| Compound | Space group | System | Method | Result |
|---|---|---|---|---|
| HfTa2VC3 | R3m, no. 160 | - | SevenNet-l3i5 (machine-learned potential) | mean atomic volume 12.4 Å³ per atom |
| TaGe2 (tantalum digermanide) | I4/mmm, no. 139 | - | optB86b-vdW | mean density of states in a window of roughly ±0.2 eV centred on E_F 0.285 states/eV per atom; average v_F 7.683 10⁵ m/s; energy per atom referenced to the P6222 structure 40.26 meV/atom |
| Al5P2As3 | Imm2 | - | DFT (PBEsol) | hole effective mass m_h* harmonically averaged over directions 0.395 m0 |
| Mn3FeAl4 | P4/mmm, no. 123 | under uniaxial strain of -4.5% in the [001] direction | DFT (PBEsol) | energy difference ΔE with respect to the unstrained lattice 7.523 meV/atom; uniaxial tensile stress (negative in compression) -3.086 GPa |